Q: What does HSE06 give for the manganese gold selenide MnAuSe4 (No. 10) (moments aligned ↑↑↓)?
A: The calculated band gap is 0.00 eV.

Q: What does LDA+SOC give for the uranium cobalt arsenide UCoAs2 (No. 129) (remark: doubtful)?
A: The calculated band gap is 0.00 eV.